First-principles data

Lu2SiSe (space group R-3m) by DFT-PBEsol (remark: doubtful) -> resistivity times mean free path, ρλ (along c) 48.32 10⁻¹⁶ Ω m²
RhPdZnAl (space group P4mm) by BEEF-vdW -> resistivity times mean free path, ρλ (along c) 15.82 10⁻¹⁶ Ω m²
TiTa$_3$C$_2$ (space group P3m1) by DFT-r2SCAN -> resistivity times mean free path, ρλ (along c) 12.01 10⁻¹⁶ Ω m²
SrAuZn2Ge (space group I4mm) by DFT-r2SCAN -> resistivity times mean free path, ρλ (along c) 13.00 10⁻¹⁶ Ω m²
Ta$_4$Al (space group I4/m) by DFT-PBEsol -> resistivity times mean free path, ρλ (along c) 9.519 10⁻¹⁶ Ω m²
GaAl2N2Sb (space group I-4m2), on the lattice of GaAl2N2As by DFT-PBEsol -> resistivity times mean free path, ρλ (along c) 82.35 10⁻¹⁶ Ω m²
YRu$_2$Ge$_2$ (space group I4/mmm) by DFT-PBEsol -> resistivity times mean free path, ρλ (along c) 9.114 10⁻¹⁶ Ω m²
Sc2C (space group P63mc) by DFT-r2SCAN -> resistivity times mean free path, ρλ (along c) 79.75 10⁻¹⁶ Ω m²
Sc$_2$ZrGaO (space group P4/mmm) by DFT-r2SCAN -> resistivity times mean free path, ρλ (along c) 15.69 10⁻¹⁶ Ω m²
LaScPt2Zn (space group I-4m2), on the lattice of SrScPt2Zn by DFT-PBEsol -> resistivity times mean free path, ρλ (along c) 16.76 10⁻¹⁶ Ω m²
Mg$_3$PtPd$_2$ (space group P4/mmm) by DFT-PBEsol -> resistivity times mean free path, ρλ (along c) 9.420 10⁻¹⁶ Ω m², Poisson's ratio (Hill average) 0.306, longitudinal speed of sound in a polycrystal 4.614 km/s, transverse speed of sound in a polycrystal 2.438 km/s, elastic Debye temperature 325.9 K
CdNi2Si2 (space group I4/mmm) by DFT-r2SCAN -> resistivity times mean free path, ρλ (along c) 10.61 10⁻¹⁶ Ω m²
Ru2CuAl3 (space group P3m1), on the lattice of Ag2CuAl3 by DFT-PBEsol (remark: doubtful) -> resistivity times mean free path, ρλ (along c) 61.02 10⁻¹⁶ Ω m²
Ti$_2$PdAgAl$_2$ (space group P$\bar{6}$m2) by DFT-r2SCAN -> resistivity times mean free path, ρλ (along c) 4.684 10⁻¹⁶ Ω m²
Ag$_4$Si (space group I$\bar{4}$2m) by DFT-r2SCAN -> resistivity times mean free path, ρλ (along c) 36.91 10⁻¹⁶ Ω m²
ordered Ba$_{0.5}$Ca$_{0.5}$Si$_2$ (space group I$\bar{4}$m2) by DFT-r2SCAN -> resistivity times mean free path, ρλ (along c) 39.82 10⁻¹⁶ Ω m²
Sc$_4$ZrCu (space group P4/mmm) by DFT-r2SCAN -> resistivity times mean free path, ρλ (along c) 22.60 10⁻¹⁶ Ω m²
AgZnSn (space group P63mc) by DFT-r2SCAN -> resistivity times mean free path, ρλ (along c) 15.42 10⁻¹⁶ Ω m²
Sr$_2$CaMg$_3$ (space group P4/mmm) by DFT-r2SCAN -> resistivity times mean free path, ρλ (along c) 13.86 10⁻¹⁶ Ω m²
HfTaNb$_2$C$_2$ (space group P3m1) by DFT-r2SCAN -> resistivity times mean free path, ρλ (along c) 13.70 10⁻¹⁶ Ω m²
Ag$_5$Cu (space group P$\bar{3}$m1) by DFT-r2SCAN -> resistivity times mean free path, ρλ (along c) 8.857 10⁻¹⁶ Ω m²
SrZn$_2$Al$_2$ (space group I4/mmm) by DFT-PBEsol -> resistivity times mean free path, ρλ (along c) 14.24 10⁻¹⁶ Ω m²
Hf2ZrC3 (space group I4/mmm) by DFT-PBEsol -> resistivity times mean free path, ρλ (along c) 31.22 10⁻¹⁶ Ω m²
NbSe2 (space group P63/mmc), on the lattice of CuSe2 by DFT-PBEsol -> resistivity times mean free path, ρλ (along c) 10.89 10⁻¹⁶ Ω m²
TaCuAg (space group P4/nmm) by DFT-r2SCAN -> resistivity times mean free path, ρλ (along c) 22.76 10⁻¹⁶ Ω m²
MoInZn$_2$ (space group P4/mmm) by DFT-r2SCAN -> resistivity times mean free path, ρλ (along c) 12.07 10⁻¹⁶ Ω m²
ZnIn2 (space group I4/mcm), on the lattice of AgIn2 by DFT-PBEsol -> resistivity times mean free path, ρλ (along c) 8.442 10⁻¹⁶ Ω m²
ScZr$_4$Cu (space group P4/mmm) by DFT-PBEsol -> resistivity times mean free path, ρλ (along c) 29.92 10⁻¹⁶ Ω m²
Y2CoCuC (space group P4/mmm) by DFT-r2SCAN -> resistivity times mean free path, ρλ (along c) 11.90 10⁻¹⁶ Ω m²
Mo2PtNi (space group P4/mmm) by DFT-PBEsol -> resistivity times mean free path, ρλ (along c) 7.675 10⁻¹⁶ Ω m², Poisson's ratio (Hill average) 0.300
CdAg$_5$ (space group P4/mmm) by DFT-r2SCAN -> resistivity times mean free path, ρλ (along c) 9.849 10⁻¹⁶ Ω m²
Ca$_2$CuZn$_3$ (space group R$\bar{3}$m) by DFT-r2SCAN -> resistivity times mean free path, ρλ (along c) 13.80 10⁻¹⁶ Ω m²